Calculated properties

| crystal | system | functional | remark | energy gain on adsorption of an isolated atom, E(slab) + E(free atom) − E(adatom/slab) [eV] |
|---|---|---|---|---|
| a single Sb adatom on bare Ge(100), with buckled dimers (p(2×2)) | unreacted with the surface | rev-vdW-DF2 | the same calculation in r2SCAN+rVV10 missed its lab check; may include a change of the surface itself; the intact adatom is only metastable | 2.79 |